Computed values

crystal & space group & case & method & remark & effective mass of electrons [m0] & lab value \\
\hline
MgGeN$_{2}$ & P3m1 & - & mBJ & - & 0.23 & - \\
B$_{3}$N$_{2}$P & I-4m2 & - & AM05 & - & 0.41 & - \\
perovskite KMgF$_{3}$ & - & at 3 GPa & PBE & - & 0.52 & - \\
InAlN$_{2}$ & P3m1 & - & LDA & - & 0.16 & - \\
w-BN & P63mc & - & LDA & - & 0.41 & - \\
zinc-blende ZnSe & F-43m & at 1.5 GPa & PBE & - & 0.09 & ZnSe (zincblende, F-43m) at ambient pressure: electron mass = 0.14 m_e (300 K) \\
ZrSiC$_{2}$ & P3m1 & - & GLLB-SC & doubtful & 0.31 & - \\
InAlP$_{2}$ & P3m1 & -0.8% biaxial strain in the (0001) plane & PBEsol & - & 0.36 & - \\
cubic K$_{2}$SiF$_{6}$ & Fm-3m & - & GLLB-SC & doubtful: the pseudopotential, basis or grid may have caused an error & 0.68 & - \\
wurtzite BP & P63mc & - & WC & - & 0.34 & BP (zincblende, F-43m): electron mass = 0.67 m_e (300 K) \\
InAl2P2As & I-4m2 & on the lattice of GaAl2P2As & PBEsol & - & 0.31 & - \\
MgZnTe$_{2}$ & P-4m2 & +0.5% biaxial strain in the (001) plane & PBE+D3 & - & 0.12 & - \\
ScInN$_{2}$ & P3m1 & - & revTPSS & - & 0.17 & - \\
BaAlGeH & P3m1 & +2% biaxial strain in the (0001) plane, other dimensions held & BLYP & - & 0.08 & - \\
zincblende AlP & - & - & PBEsol & - & 0.32 & - \\
half-Heusler TiIrSb & - & - & PBEsol & - & 0.63 & - \\